transition-state theory on rev-vdW-DF2//r2SCAN+rVV10 predicts that the reaction SiMe2(nOct)(NMe2) → C12H28NSi* + H* (by C-H scission, on the surface's metal atoms; SiMe2(nOct)(NMe2) = (dimethylamino)dimethyl(octyl)silane) on bare TiN(100) (1.78 nm² cell, gas at 10 Pa) (remark: this method missed its lab check on sticking probabilities; assumes that the H is carried off; crowded by its periodic images; with estimated vibrations) has a log10 of the net rate per site in s⁻¹, ignoring competing reactions (150 °C) of -6.8, a log10 of the net rate per site in s⁻¹, ignoring competing reactions (250 °C) of -6.0, a log10 of the net rate per site in s⁻¹, ignoring competing reactions (350 °C) of -5.7 and a log10 of the net rate per site in s⁻¹, ignoring competing reactions (450 °C) of -5.5. transition-state theory on rev-vdW-DF2//r2SCAN+rVV10 gives HfCl4 adsorbed on a full inhibitor layer of butanethiol (bound by BuSH + NH2* → C4H9S* + NH3; 3.8 per nm²) on aminated m-HfO2(001) with 3.8 bridging NH2/nm² and 3.8 bridging OH/nm² (in-plane cell area 1.06 nm², pressure of the gas 10 Pa) (remark: not checked against measurements; the slab has a lower form; with estimated vibrations) a log10 of the equilibrium fractional coverage by the intact molecule, ignoring reactions (250 °C) of -10.6. transition-state theory on rev-vdW-DF2//r2SCAN+rVV10 gives the reaction [C6H5O3P]H* + MoO2Cl2 → [C6H5O3P]MoO2Cl* + HCl at a full inhibitor layer of phenylphosphonic acid (bound by PhPO3H2 + OH* → PC6H6O3* + H2O; 3.4 per nm²) on amorphous SiO2 with 4.1 OH per nm² (1.45 nm² cell, gas at 10 Pa) (remark: not checked against measurements; one patch of a glass that a learned potential made; the slab has a lower form; with estimated vibrations) a Arrhenius activation energy of the reaction from the adsorbed state (400 °C) of 1.15 eV, a log10 of the rate constant of the reaction from the adsorbed state in s⁻¹ (400 °C) of 4.6 and a log10 of the reaction probability per collision (400 °C) of -7.2. r2SCAN+rVV10 predicts that the reaction Y(MeCp)3 → C18H20Y* + H* (by C-H scission; Y(MeCp)3 = tris(methylcyclopentadienyl)yttrium) at a full inhibitor layer of aniline (bound by aniline → C6H6N* + ½ H2; 2.7 per nm²), less one molecule per cell, on pristine W(110) (1.48 nm² periodic slab model) (remark: not checked against measurements; an unconfirmed saddle) has a transition-state energy (relative to the separated reactants) of -1.00 eV, an activation barrier (from the adsorbed state) of 0.62 eV and a shift of the transition-state energy by the inhibitor (inhibited less uninhibited surface, each at its best site) of 2.78 eV.